First-principles data

Calculations on rhombohedral YZnGaO4 in R3m (+1.6% biaxial strain in the (10-10) plane) with hybrid DFT (HSE06) yield a theoretical E_g (direct) of 4.094 eV.
With DFT-PBEsol, we obtain for orthorhombic CdZnSeO in I212121 (remark: doubtful: the gap is so narrow that the bands may be crossed or inverted) a theoretical band gap E_g of 0.05 eV.
With DFT-PBEsol, we obtain for fluorite-type SrCl2 in Fm-3m (-1% biaxial strain in the (001) plane) (remark: without LO-TO splitting) a top zone-centre optical mode of 188 cm-1.
With SevenNet-l3i5 (machine-learned potential), we obtain for orthorhombic ordered Mg0.25Cd0.25Zn0.5S in Amm2 an incompressibility of 54 GPa.
Calculations on orthorhombic Ge2ZrSnO6 in Amm2 with DFT-PBEsol yield a heat of formation of -1.81 eV per atom.
Calculations on Sn2PbSi in P3m1 with DFT-PBEsol yield a heat of formation of 0.22 eV per atom.
With PET-OMAD-S (machine-learned potential), we obtain for monoclinic ordered Ge0.8125Si0.1875 in Cm (-0.5% uniaxial strain along [010]) a V/N of 22.1 A^3/atom.
With PBE+D3(BJ), we obtain for monoclinic Ag2H2PCl in Pm (+1% biaxial strain in the (100) plane, other dimensions held) a mean nearest-neighbour distance of 1.680 angstrom, a minimum first-shell distance around Cl of 1.397 angstrom and a longest Cl bond length in the first coordination shell of 1.397 angstrom.
Calculations on monoclinic ordered Sn0.125Si0.875 in P21/m (-1.6% uniaxial strain along [001]) with MACE-MPA-0 (machine-learned potential) yield a V/N of 21.9 A^3/atom.
With DFT-PBEsol, we obtain for trigonal SrGaGeH in P3m1 (remark: without LO-TO splitting) a top zone-centre optical mode of 1127 cm-1.
With LAK, we obtain for trigonal MoCrC2 in P-3m1 (on the lattice of MoVC2) a theoretical band gap E_g of 0.00 eV.
With PW91, we obtain for RbTl2Bi in Fm-3m (remark: without LO-TO splitting) a top zone-centre optical mode of 87 cm-1.